orthorhombic AlBNAs (Pmm2), at p = 8 GPa
functional: PBEsol
near-Fermi-level density of states (DOS, window half-width ≈ 0.2 eV): 0.188 states/eV per atom
average electron speed at the Fermi level: 8.565 10⁵ m/s